First-principles data

Sr2Pd6Sn in C2/m / r2SCAN+rVV10 / formation energy per atom: -0.60 eV/atom
NiSe in P42/mnm / HSE06 hybrid DFT (remark: doubtful: it includes the strain energy of another functional's geometry) / formation energy per atom: -0.19 eV/atom; vs experiment: NiSe (phase not stated): formation enthalpy -14.7 kcal/mol (precipitated)
VIrCuGa in F-43m / PET-OMat-S (machine-learned potential) / formation energy per atom: -0.28 eV/atom
GdPdCd in P-62m / PET-OMat-S (machine-learned potential) / formation energy per atom: -0.70 eV/atom